At the r2SCAN level, Cd4ZnSe3STe (C2) (Imm2 order with 20% unlike pairs) shows a total energy with respect to the Imm2 configuration with 40% unlike-atom pairs of 1.605 meV per atom.